First-principles data

Calculations on the etch step (*N)3Si(NH2) + HCl(g) → (*N)3SiCl + NH3(g) (HCl replacing NH2) on a-Si3N4 with 4.3 NH2/nm² and 4.3 NH/nm² (at the Si atom initially coordinated to four N atoms at 1.72, 1.75, 1.77 and 1.77 Å, breaking the 1.72 Å bond, 1.16 nm² supercell) with r²SCAN+rVV10 (remark: its edge-sharing tetrahedra may be unusually reactive; one patch of a glass that a learned potential made; one site of one small amorphous model; the surface is metastable, as it has a lower form) yield a zero-point energy correction to the reaction energy from separated reactants to separated products of 0.07 eV.

Calculations on the etch step (*Si)2(*SiCl)SiCl + FNO(g) → (*Si)(*SiCl)SiClF + *Si(NO) (FNO breaking the Si-Si back bond) on Si(100)-(2×1), with one Cl on each dimer atom (1.18 nm² cell) with r²SCAN+rVV10 (remark: other bonds change too) yield a zero-point energy correction to the reaction energy relative to the separated reactants of 0.10 eV.